Calculated properties

crystal  symmetry  case  method  remark  result
LaPd2Ga  R-3m  (11-20) surface, 13.1 Å film  HSE  -  computed bandgap 0.00 eV
magnesium tantalate (MgTa2O6)  P4_2/mnm  Fe replacing Mg, 1 in every 4 substituted  r²SCAN  -  lattice constant a 4.735 Å; c lattice constant 9.183 Å; ⟨d⟩ from the doped site to its 6 NNs 2.117 Å; atomic volume change ΔΩ/Ω0 0.353 %
(100)-oriented Au3O2Rb5 surface  Pbam  11.0 Å thick film  GGA-PBEsol  -  CBM depth below vacuum 2.00 eV
(100)-oriented Cl5Cs2MoO surface  I4mm  3.6 Å thick film  r²SCAN  -  magnetic moment per atom 0.11 μB per atom
CoNi3Pd3  R3m  -  EAM (force field)  -  arithmetic mean of the Voigt and Reuss shear moduli 52.29 GPa; VRH Young's modulus 141.2 GPa; elastic modulus C11 245.0 GPa; elastic modulus C12 122.4 GPa; elastic modulus C13 103.9 GPa; elastic modulus C33 259.1 GPa
kapellasite (Cl2Cu3H6O6Zn)  -  neutral O vacancy, 36-atom cell, chemical potentials of the pure elements  GGA-PBEsol  -  formation enthalpy 2.76 eV
HgMg3Te8Zn4  P3m1  In replacing Zn (site 1 of 4), 1 in every 12 substituted  GGA-PBEsol  -  computed energy gap between occupied and unoccupied states 0.000 eV
BaMnP2Rh  I-4m2  Re replacing Mn, 1 in every 5 substituted  OFR2  -  density of states within about 0.4 eV of the Fermi energy 0.546 states/eV per atom
(010)-oriented As3B2In2P surface  Cm  5.6 Å thick film  HSE12s  -  CBM depth below vacuum 4.80 eV
lithium hafnium chloride (Li2HfCl6)  R-3  two-dimensional crystal, 3L  GGA-PBEsol  -  computed minimum direct band gap 4.273 eV
(001)-oriented BiGeY surface  Cmcm  6.2 Å thick film  GGA-PBEsol  -  work function Φ 4.12 eV
(010)-oriented ordered CdSe0.5Te0.5 surface  Pmc2_1  7.7 Å thick film  HSE  -  computed minimum direct band gap 1.780 eV
Nb4PtTa5  P4/mmm  -  r²SCAN  -  lattice constant a 3.310 Å; c lattice constant 16.17 Å; ρ_calc 13.79 g/cm^3; ⟨dNN⟩ 2.837 Å; shortest interatomic distance d_min 2.821 Å
nickel monosilicide (NiSi)  Pmmn  In replacing Si, 1 in every 16 substituted  GGA-PBEsol  -  substitution energy E_sub 1.68 eV
Al2As6BIn3  Cm  -  PET-OMAD-S (machine-learned potential)  -  average volume per atom 23.7 Å3/atom
GeO8Zr3  I-42m  Sn replacing Zr (8-fold site), 1 in every 12 substituted  PET-OMat-S (machine-learned potential)  -  substitution energy E_sub 6.24 eV
Ca3In12Y  P4/mmm  neutral native Ca interstitial, supercell of 32 atoms  r²SCAN  -  density of states within about 0.4 eV of the Fermi energy 0.428 states/eV per atom
silver tetrachloroaurate (AgAuCl4)  -  two-dimensional crystal  WC  -  valence band maximum below the vacuum level 6.72 eV
InPd4Sr2Zn3  P-4m2  -  HSE  -  density of states within about 0.4 eV of the Fermi energy 0.308 states/eV per atom
MnSnPb  Ima2  -  GGA-PBEsol  -  average distance d_avg from Pb to the 15 nearest atoms 3.274 Å
Pt3Cu2In  C2/m  Ni substituting for Pt (next to 6 Cu, 2 In and 4 Pt), 1 in 18  WC  -  density of states within about 0.4 eV of the Fermi energy 0.439 states/eV per atom
CsNa2TaS4  I-42m  (100) surface, 10.8 Å film  r2SCAN+SOC  doubtful: it includes the strain energy of another functional's geometry  surface energy γ 0.27 J/m2
VPdAu  I4mm  (110) surface, 7.8 Å film  r²SCAN  -  magnetic moment per atom 0.79 μB per atom
(11-20)-oriented CSi7Sn2 surface  R3m  3.8 Å thick film  HSE  -  CBM depth below vacuum 4.64 eV